DFT results

CoNi2 intermetallic in P-3m1, (01-12) facet / r2SCAN / vacuum work function: 4.7 eV
WOsIr2 intermetallic in P2/m, (001) facet, slab: large / RPBE / N adsorption energy (RPBE): -0.49 eV / O adsorption energy (RPBE): 0.32 eV / nitrogen adsorption energy minus oxygen adsorption energy calculated with the RPBE functional: -0.81 eV